compound  symmetry  functional  shear modulus [GPa]  Young's modulus [GPa]
Zn$_{7}$Cd$_{5}$Se$_{8}$S$_{4}$  P1  DFT (r2SCAN)  23  62
Cu2MgGeO4  P2/c  DFT (r2SCAN)  67  174